{"formula": "beta-SiC", "case": "rhodium substitutional on silicon (RhSi)", "xc": "HSE06 hybrid DFT", "remark": "a lower state may be missing", "zero-phonon line energy E_ZPL for capture of a hole by the defect with charge 0 [eV]": 1.69, "reorganisation energy λ for hole capture by a centre of charge 0 [eV]": 0.28, "average phonon energy for hole capture in charge state 0 [meV]": 84, "lower bound on the electron–phonon coupling strength (Huang–Rhys S) for hole capture at defect charge 0": 3.4, "classical barrier ΔEb for non-radiative hole capture in the 0 charge state [eV]": 1.74, "peak photon energy emitted if hole capture by the 0 charge state is radiative [eV]": 1.40}
{"formula": "m-ZrO2", "case": "copper in an interstitial position (Cu_i)", "xc": "HSE06 hybrid DFT", "remark": "a lower state may be missing; this method missed its lab check on levels", "ZPL of the conduction-band-to-defect transition (initial charge state +2) [eV]": 2.76, "Franck–Condon shift for electron capture at charge +2 [eV]": 1.45, "mean energy of the phonons coupled to electron capture by a center of charge +2 [meV]": 61, "classical CC-diagram barrier to nonradiative electron trapping by a defect of charge +2 [eV]": 0.30, "peak emission energy Eem for electron capture at charge +2 (if radiative) [eV]": 1.31, "emission bandwidth at 300 K for electron capture by a center of charge +2 [eV]": 0.77}
{"formula": "alpha-Si3N4", "sg": "P31c", "case": "interstitial Fe", "xc": "HSE06 hybrid DFT", "remark": "a lower state may be missing; this method missed its lab check on levels", "ZPL of the conduction-band-to-defect transition (initial charge state +2) [eV]": 4.17, "Franck–Condon shift for electron capture at charge +2 [eV]": 0.66, "mean energy of the phonons coupled to electron capture by a center of charge +2 [meV]": 79, "classical CC-diagram barrier to nonradiative electron trapping by a defect of charge +2 [eV]": 4.62, "peak emission energy Eem for electron capture at charge +2 (if radiative) [eV]": 3.50, "emission bandwidth at 300 K for electron capture by a center of charge +2 [eV]": 0.56}
{"formula": "ZnInGaO4", "sg": "R3m", "case": "sodium substitutional on indium (NaIn)", "xc": "DD-RSH-CAM", "ZPL of the conduction-band-to-defect transition (initial charge state -1) [eV]": 2.12, "Franck–Condon shift for electron capture at charge -1 [eV]": 1.29, "mean energy of the phonons coupled to electron capture by a center of charge -1 [meV]": 43, "lower limit of the Huang-Rhys parameter for electron capture at q = -1": 30.1, "classical CC-diagram barrier to nonradiative electron trapping by a defect of charge -1 [eV]": 0.13, "peak emission energy Eem for electron capture at charge -1 (if radiative) [eV]": 0.83}
{"formula": "rutile TiO2", "sg": "P42/mnm", "case": "interstitial Na", "xc": "DD-RSH-CAM", "remark": "a lower state may be missing; this method missed its lab check on levels", "zero-phonon line energy E_ZPL for capture of a hole by the defect with charge 0 [eV]": 3.46, "reorganisation energy λ for hole capture by a centre of charge 0 [eV]": 1.03, "average phonon energy for hole capture in charge state 0 [meV]": 82, "lower bound on the electron–phonon coupling strength (Huang–Rhys S) for hole capture at defect charge 0": 12.6, "classical barrier ΔEb for non-radiative hole capture in the 0 charge state [eV]": 1.44, "peak photon energy emitted if hole capture by the 0 charge state is radiative [eV]": 2.44}
{"formula": "ferroelectric LiNbO3", "sg": "R3c", "case": "interstitial Mg", "xc": "HSE06 hybrid DFT", "remark": "a lower state may be missing; the guest may have taken a host atom's site; this method missed its lab check on levels", "zero-phonon line energy E_ZPL for capture of a hole by the defect with charge +1 [eV]": 4.60, "reorganisation energy λ for hole capture by a centre of charge +1 [eV]": 0.81, "average phonon energy for hole capture in charge state +1 [meV]": 84, "lower bound on the electron–phonon coupling strength (Huang–Rhys S) for hole capture at defect charge +1": 9.6, "classical barrier ΔEb for non-radiative hole capture in the +1 charge state [eV]": 4.42, "peak photon energy emitted if hole capture by the +1 charge state is radiative [eV]": 3.79}
{"formula": "β-Ga2O3", "sg": "C2/m", "case": "palladium in an interstitial position (Pd_i)", "xc": "HSE06 hybrid DFT", "remark": "a lower state may be missing; this method missed its lab check on levels", "ZPL of the conduction-band-to-defect transition (initial charge state +2) [eV]": 2.14, "Franck–Condon shift for electron capture at charge +2 [eV]": 2.05, "mean energy of the phonons coupled to electron capture by a center of charge +2 [meV]": 43, "lower limit of the Huang-Rhys parameter for electron capture at q = +2": 47.5, "classical CC-diagram barrier to nonradiative electron trapping by a defect of charge +2 [eV]": 0.00}
{"formula": "h-BN", "sg": "P6_3/mmc", "case": "cerium substitutional on boron (CeB)", "xc": "DD-RSH-CAM", "remark": "not checked against measurements", "ZPL of the conduction-band-to-defect transition (initial charge state +1) [eV]": 4.04, "Franck–Condon shift for electron capture at charge +1 [eV]": 0.75, "mean energy of the phonons coupled to electron capture by a center of charge +1 [meV]": 110, "lower limit of the Huang-Rhys parameter for electron capture at q = +1": 6.8, "classical CC-diagram barrier to nonradiative electron trapping by a defect of charge +1 [eV]": 3.62, "peak emission energy Eem for electron capture at charge +1 (if radiative) [eV]": 3.29}